Simulation summary

[r²SCAN+D3(BJ)] CaTaNO2 (I4/mcm), (100) surface, 8.1 Å film: ionization potential = 5.2 eV
[DFT-PBEsol] Co5Ni4Ag3 (Cm): ρ = 9.800 g cm⁻³, ⟨d_NN⟩ = 2.430 Å, unit-cell edge length a = 9.345 Å, b-axis lattice constant = 2.582 Å, c = 12.62 Å, β (conventional cell) = 108.4 deg
[r²SCAN+SOC] hexagonal AgAu5Zn3Ga6 (P-62m, No. 189), near pair: electronic density of states near the Fermi level (within about 0.4 eV) = 0.340 states/eV per atom
[r²SCAN+rVV10] 2H-BaNiO3 (P63/mmc): enthalpy of formation = -2.0 eV per atom
[DFT-r2SCAN] rhombohedral ordered Cd0.75Zn0.25Se0.5Te0.5 (R3m, No. 160): unit-cell edge length a = 4.407 Å, c = 43.26 Å
[DFT-HSE06] orthorhombic AgGaS2, (010) slab, 7.9 Å slab: ionization potential = 6.6 eV
[DFT-r2SCAN] ScTi4In5 (P4/mmm), (101) surface, 11.9 Å film (remark: doubtful): net magnetic moment μ = 0.3 μB/atom
[DFT-HSE06] O3-NaCoO2, (11-20) slab, 5.8 Å slab: net magnetic moment μ = 0.5 μB/atom